Calculated properties

* hexagonal Hf6SnBi2 (P-62m), ordered, space group P-62m, 42% unlike pairs: r2SCAN+SOC (remark: doubtful: it includes the strain energy of another functional's geometry) formation energy per atom -0.15 eV per atom